Calculated properties

formula & case & functional & remark & standard Gibbs energy difference (products − reactants) at 25 °C [kJ mol⁻¹] \\
\hline
the aqueous conversion of [VF(H2O)5]²⁺ (octahedral, triplet) to [VF(H2O)6]²⁺ (capped trigonal prismatic, triplet) & balanced by liquid water & PBE0-D3(BJ)/SMD//B3LYP-D4 with no outer waters & not checked against measurements & 39.9 \\
aqueous conversion of [FeCl4]⁻ (tetrahedral, sextet) to [FeCl4(H2O)]⁻ (trigonal bipyramidal, sextet) & mass-balanced with liquid-phase water & PBE0-D3(BJ)/SMD//B3LYP-D4 with no outer waters & not checked against measurements & 29.4 \\
aqueous conversion of [MoOF4(H2O)]⁻ (distorted octahedral, doublet) to [MoOF4]⁻ (square pyramidal, doublet) & mass-balanced with liquid-phase water & LC-ωPBE-D3(BJ)/SMD//B3LYP-D4 with no outer waters & not checked against measurements & 0.7 \\
the aqueous conversion of [Fe(H2NSO3)(H2O)5]²⁺ (octahedral, sextet, ligand bound by 1 sulfuryl O) to [Fe(H2NSO3)(H2O)5]²⁺ (octahedral, sextet, ligand bound by 1 amide N) & ligand, in any protonation state: sulfamate & ωB97M-V/SMD//B3LYP-D4 with no outer waters & not checked against measurements & 21.7 \\
aqueous conversion of [Bi(C5H7O2)(H2O)6]²⁺ (square antiprismatic, singlet, ligand bound by 2 carbonyl O) to [Bi(C5H7O2)(H2O)5]²⁺ (pentagonal bipyramidal, singlet, ligand bound by 2 carbonyl O) & balanced by liquid water; ligand, in any protonation state: acetylacetonate & PBE0-D3(BJ)/SMD//B3LYP-D4 with no outer waters & not checked against measurements & -4.1 \\
aqueous conversion of [Zn(HCO3)(OH)(H2O)3] (trigonal bipyramidal, singlet, ligand bound by 1 O, protonated at O) to [Zn(HCO3)(OH)(H2O)2] (tetrahedral, singlet, ligand bound by 1 O, protonated at O) & balanced by liquid water; ligand, in any protonation state: carbonate & PBE0-D3(BJ)/SMD//B3LYP-D4 with no outer waters & not checked against measurements & -6.0 \\
aqueous conversion of [Ca(C2O4)(H2O)6] (dodecahedral, singlet, ligand bound by 2 carboxyl O) to [Ca(C2O4)(H2O)4] (octahedral, singlet, ligand bound by 2 carboxyl O) & balanced by liquid water; ligand, in any protonation state: oxalate & r2SCAN-D4/SMD//B3LYP-D4 with no outer waters & not checked against measurements & 4.9 \\
aqueous conversion of [Sn(NH2OH)(OH)4(H2O)] (distorted octahedral, singlet, ligand bound by 1 amine N, protonated at O on N) to [Sn(NH2OH)(OH)4] (trigonal bipyramidal, singlet, ligand bound by 1 amine N, protonated at O on N) & balanced by liquid water; ligand, in any protonation state: hydroxylamine & PBE0-D3(BJ)/SMD//B3LYP-D4 with no outer waters & not checked against measurements & 4.2 \\
the aqueous conversion of [WO2(C4H4O6)(OH)]⁻ (distorted octahedral, singlet, ligand bound by 1 alcohol O and 2 carboxyl O, protonated at alcohol O and carboxyl O) to [WO2(C4H4O6)(OH)]⁻ (trigonal bipyramidal, singlet, ligand bound by 1 alcohol O and 1 carboxyl O, protonated at alcohol O and carboxyl O) & ligand, in any protonation state: L-tartrate & PBE0-D3(BJ)/SMD//B3LYP-D4 with no outer waters & not checked against measurements & -1.5 \\
aqueous conversion of [Cu(C2H3N3)(H2O)5]²⁺ (octahedral, doublet, ligand bound by 1 ring N, protonated at ring N) to [Cu(C2H3N3)(H2O)3]²⁺ (square planar, doublet, ligand bound by 1 ring N, protonated at ring N) & balanced by liquid water; ligand, in any protonation state: 1,2,3-triazole & PBE0-D3(BJ)/SMD//B3LYP-D4 with no outer waters & not checked against measurements & 22.9 \\
aqueous conversion of [In(C3H7NO2)(OH)(H2O)4]²⁺ (octahedral, singlet, ligand bound by 1 carboxyl O, protonated at amine N) to [In(C3H6NO2)(H2O)4]²⁺ (octahedral, singlet, ligand bound by 1 amine N and 1 carboxyl O) & balanced by liquid water; ligand, in any protonation state: β-alaninate & r2SCAN-D4/SMD//B3LYP-D4 with no outer waters & not checked against measurements & 7.3 \\
aqueous conversion of [In(CH5N)(H2O)5]³⁺ (octahedral, singlet, ligand bound by 1 amine N) to [In(CH5N)(H2O)6]³⁺ (pentagonal bipyramidal, singlet, ligand bound by 1 amine N) & balanced by liquid water; ligand, in any protonation state: methylamine & PBE0-D3(BJ)/SMD//B3LYP-D4 with no outer waters & not checked against measurements & 17.2 \\